Computed values

compound; space group; method; mean Bader charge (Rb) [e]; mean Bader charge (Sr) [e]; mean Bader charge (Np) [e]; mean Bader charge (O) [e]
Rb3Sr2NpO6; C2/m; r2SCAN+U; 0.81; 1.57; 2.60; -1.36